DFT results

With WC, we obtain for the cubic Rh<sub>3</sub>Sn(111) surface (Pm-3m, cubic) (6.8 Å thick) an average DOS within approximately ±0.2 eV of the Fermi level of 1.092 states/eV per atom.
With HSE06 hybrid DFT, we obtain for a (100) film of Ti7Nb3 (about 13 Å thick (on the ordered crystal's own axes)) an average DOS within approximately ±0.2 eV of the Fermi level of 1.006 states/eV per atom.
With r2SCAN meta-GGA, we obtain for tetragonal ordered K<sub>0.75</sub>Rb<sub>0.25</sub>Cl<sub>2</sub>F (I4/mmm, tetragonal) (remark: doubtful) a reciprocal of the direction-averaged inverse hole effective mass of 2.186 m₀.
Calculations on the neutral v<sub>Zn</sub> defect (next to 2 Se and 2 Te) in monoclinic Cd<sub>4</sub>Se<sub>5</sub>TeZn<sub>2</sub> (Cm, monoclinic) (36 atoms per supercell) with r2SCAN+D4 (remark: doubtful: the moment doesn't fit the electron count, so bands are partly filled on this k-mesh) yield a total magnetic moment per cell of 0.888 μB and a largest atomic spin magnetic moment of 0.155 μB.
Calculations on the orthorhombic AuNbPt(001) surface (Cmcm, orthorhombic) (9.2 Å thick) with DFT-LDA yield an electron work function of 5.20 eV.
With DFT (PBEsol), we obtain for the (110) surface of Hf4NbC2N3 (I4mm) (4.5 Å film) a calculated VBM–CBM gap of 0.00 eV.
Calculations on the neutral v<sub>Ag</sub> defect in rhombohedral Ag<sub>3</sub>BaTe<sub>3</sub> (R-3, rhombohedral) (28-atom host supercell, chemical potentials taken from the elemental phases) with r2SCAN meta-GGA yield a formation energy of 1.12 eV.
Calculations on the (010) surface of Ni2AlP (P21/c) (13.6 Å film) with DFT-LDA (remark: doubtful: it includes the strain energy of another functional's geometry) yield a surface energy of 1.86 J m⁻².
With BLYP+SOC, we obtain for the monoclinic Fe<sub>3</sub>MnNi<sub>2</sub>(001) surface (C2/m, monoclinic) (5.2 Å thick) a magnetic moment of 2.16 μB per atom.
Calculations on the Mn<sub>Ti</sub> defect (next to 4 Pd and 4 Ti) in cubic PdTi<sub>2</sub>Zn (F-43m, cubic) (site fraction 1/16) with SOGGA (remark: doubtful: it includes the strain energy of another functional's geometry) yield a substitution energy of 0.64 eV.
With r2SCAN meta-GGA, we obtain for the rhombohedral CrN<sub>4</sub>Ti<sub>2</sub>Zr(11-20) surface (R3m, rhombohedral) (7.6 Å thick) an average DOS within approximately ±0.2 eV of the Fermi level of 0.282 states/eV per atom, a spin polarization ratio near the Fermi energy of 2.17 % and a largest atomic spin magnetic moment of 3.196 μB.
Calculations on monoclinic CaGe<sub>4</sub>O<sub>9</sub> (C2, monoclinic) with HSE06 hybrid DFT yield an E<sub>f</sub> of -2.00 eV atom⁻¹.